1. 0.50 ML O/W(110) in the (2×1) phase (3-fold hollow sites), reaction SiMe3(NMe2) → SiMe3* + NMe2* (SiMe3(NMe2) = (dimethylamino)trimethylsilane), 1.13 nm² cell: r2SCAN+rVV10 dTS(Si–N) of the bond cleaved in the reaction 2.21 Å, lower bound on ν_imag of the transition state 66 cm-1